Calculations on the (110) surface of Ta5W4 (I4/mmm) (6.8 Å film) with HSE06 yield a computed Eg of 0.0 eV.
With r²SCAN, we obtain for the (11-20) intermetallic CoPt₂Ni₂ surface (R3m) (5.3 Å thick layer) a computed Eg of 0.0 eV.
With LDA, we obtain for the (100) ordered Mg₀.₄Cd₀.₆S surface (Imm2) (8.1 Å thick layer) a computed Eg of 2.1 eV.
Calculations on a (110) slab of intermetallic IrRhZnSn (around 9 Å in thickness) with PBEsol yield a computed Eg of 0.0 eV.
Calculations on the (110) intermetallic WCu₄Al₃ surface (P4/mmm) (3.9 Å thick layer) with HSE06 yield a computed Eg of 0.0 eV.
With vdW-DF-C09, we obtain for the (110) intermetallic PtIn₅ surface (I4/mcm) (3.5 Å thick layer) a computed Eg of 0.0 eV.
Calculations on the (101) intermetallic Zr₄IrPt surface (P4/mcc) (8.4 Å thick layer) with optB88-vdW yield a computed Eg of 0.0 eV.
Calculations on the (101) Cl4 Cs2 I2 Te1 surface (I4/mmm) (6.3 Å thick layer) with GW (G₀W₀@PBEsol) yield a computed Eg of 4.7 eV.